Q: What does r²SCAN+rVV10 with HSE06 band edges give for interstitial Ta in rhombohedral Sb2Te3 in R-3m (in the growth that favours it most, with chemical potentials relative to the elements of -0.84 eV for Ta) (remark: an unsure finite-size correction; a lower state may be missing; not checked against measurements)?
A: The formation energy with Fermi level at valence band top (charge +5) is 2.15 eV and the formation energy with Fermi level at valence band top (charge +4) is 2.19 eV.

Q: What does RPBE ΔSCF on r²SCAN+rVV10 geometries give for a C atom (bonded to H and 2 C, and to Mo of the surface; C-C 1.47 Å, C-surface Mo 2.25 Å; one of 2 alike) of intact adsorbed (benzene)(1,3-cyclohexadiene)ruthenium on bare Mo(110) slab (surface coverage 0.89 nm⁻²) (remark: its lab check passed, but had no case like this; partly dissociated, with a bond stretched by over 18%)?
A: The core-level C 1s binding energy (from the Fermi level, calibrated to one measured line) is 283.80 eV.

Q: What does G0W0@ωB97X-D3(BJ)//ωB97X-D3(BJ) give for gaseous ZnEt2(thf) (name: diethyl(tetrahydrofuran)zinc) (remark: not checked against measurements)?
A: The binding energy of occupied level 20 (counted from the highest, with levels of like energy grouped) is 19.2 eV, the binding energy of occupied level 21 (counted from the highest, with levels of like energy grouped) is 19.4 eV, the binding energy of occupied level 22 (counted from the highest, with levels of like energy grouped) is 20.1 eV, the binding energy of occupied level 23 (counted from the highest, with levels of like energy grouped) is 20.4 eV, the binding energy of occupied level 24 (counted from the highest, with levels of like energy grouped) is 23.2 eV and the binding energy of occupied level 25 (counted from the highest, with levels of like energy grouped) is 24.2 eV.

Q: What does r²SCAN+rVV10 give for tetragonal P42/nmc Hf<sub>0.25</sub>Zr<sub>0.75</sub>O<sub>2</sub> with Gd substituting 6.25% of the cation sites and charge-compensating vacancies on 1.56% of the O sites (0 GPa, Zr<sub>23</sub>Hf<sub>7</sub>Gd<sub>2</sub>O<sub>63</sub> quasirandom supercell, single configuration) (remark: not checked against measurements)?
A: The shortest edge of the pseudocubic cell is 5.100 Å, the middle edge of the pseudocubic cell is 5.108 Å and the longest edge of the pseudocubic cell is 5.183 Å.

Q: What does ωB97M-V/SMD//B3LYP-D4 with no outer waters give for aqueous [Bi(C2H3O2)(OH)(H2O)4]⁺ (pentagonal pyramidal, singlet, ligand bound by 1 carboxyl O; ligand, in any protonation state: acetate)?
A: The Wiberg bond order from Bi to the ligand's carboxyl O is 0.35, the Wiberg bond order from Bi to hydroxide is 0.72, the lowest Wiberg bond order from Bi to water is 0.18 and the highest Wiberg bond order from Bi to water is 0.29.

Q: What does HSE06 on r²SCAN geometries give for an O atom (neighbours Ga at 2.08 Å (which has 4 O), In at 2.09 Å (5 O), In at 2.19 Å (6 O), In at 2.31 Å (6 O); 2.68 Å from the defect) at an O vacancy holding one H (charge +1; as H on metal; the missing O was bonded to 2 In and 1 Ga; nearest metals Ga at 1.8 Å, In at 2.1 Å, In at 2.6 Å, In at 3.2 Å and In at 3.7 Å) in amorphous 3:1:1 indium-gallium-zinc oxide (remark: such values missed their lab check; a learned potential made the glass)?
A: The quadrupole coupling C_Q of ¹⁷O is 1.24 MHz and the field-gradient asymmetry η is 0.86.

Q: What does HSE06 give for In<sub>Si</sub>–Te<sub>Si</sub> in diamond cubic silicon in Fd-3m (charge 0, spin 1/2, about C3v symmetry, nucleus: Si with 4 Si at 2.35 to 2.36 Å, 5.77 Å from the atom with the most spin, mean of 6 alike) (remark: the cell is far too small for this state)?
A: The net spin on the atom (in its Voronoi cell) is 0.007 electrons, the net s spin on the atom (in its PAW sphere) is 0.002 electrons and the net p spin on the atom (in its PAW sphere) is 0.001 electrons.

Q: What does HSE06 on r²SCAN+rVV10 geometries give for ZnO:Li,Ga (25 and 25 cat%, respectively), layered hexagonal structure with the layers fixed flat (0 GPa, Zn<sub>24</sub>Li<sub>12</sub>Ga<sub>12</sub>O<sub>48</sub> quasirandom supercell, single configuration) (remark: not checked against measurements)?
A: The highest filled level relative to the wurtzite phase's (aligned at the anions) is 0.25 eV and the lowest empty level relative to the wurtzite phase's (aligned at the anions) is 0.06 eV.

Task: estimate the B3LYP-D4/C-PCM result for the aqueous cleavage of the Si-H bond of Si-H at a corner of a ten-atom cage cut from silicon and capped with H, as on a (111) face (a cluster model of silicon) by acid hydrolysis with H3O⁺ (1 M etchant, +3 explicit H2O, direct reaction, no adduct formed) (remark: this method missed its lab check; probably too high, as the hydronium must stay beside the bond).
Answer: Gibbs energy rise at 25 °C (between the two points that set ωB97M-V's barrier) 198.1 kJ/mol

Q: What does B3LYP-D4/C-PCM give for the eighth transition state in the aqueous cleavage of the Si-O bond of Si(NH2)2(OH)-OSiH3 (a cluster model of silicon oxynitride) by H3PO4 with H3O⁺ (3 further explicit waters, etchant at 1 mol/L, its parts already together, associative path; at this point: Si-O breaks)?
A: The Si-O distance (bond to the leaving group) is 2.434 Å and the magnitude of the imaginary frequency is 93 cm-1.

Q: What does ωB97M-V/SMD//B3LYP-D4 with no outer waters give for the aqueous conversion of [TiO(C2H4O2)(OH)2]²⁻ (distorted square pyramidal, singlet, ligand bound by 2 alcohol O) to [TiO(C2H5O2)(OH)3]²⁻ (square pyramidal, singlet, ligand bound by 1 alcohol O, protonated at alcohol O) (balanced by liquid water; ligand, in any protonation state: ethylene glycol) (remark: not checked against measurements)?
A: The standard Gibbs energy change at 25 °C is 10.3 kJ/mol.

Q: What does ωB97M-V/C-PCM//B3LYP-D4 give for the silicon nitride wet-etch step in which aqueous HF with HCl breaks the Si-N bond of the model cluster Si(NHSiH<sub>3</sub>)(NH<sub>2</sub>)<sub>2</sub>-NH<sub>2</sub> (3 more waters included explicitly, 1 mol dm⁻³ etchant with its components already associated, proceeds associatively) (remark: this method missed its lab check)?
A: The Gibbs energy of the third transition state relative to the separated reactants (2 H transfers, 25 °C) is -77.0 kJ/mol, the Gibbs energy of the fifth intermediate relative to the separated reactants (adduct, 25 °C) is -92.5 kJ/mol, the Gibbs energy of the fourth transition state relative to the separated reactants (Si-F forms, 25 °C) is -68.6 kJ/mol, the Gibbs energy of the sixth intermediate relative to the separated reactants (adduct, 25 °C) is -163.9 kJ/mol, the Gibbs energy of the fifth transition state relative to the separated reactants (Si-N breaks, 25 °C) is -132.5 kJ/mol and the Gibbs energy of the product complex relative to the separated reactants (25 °C) is -157.8 kJ/mol.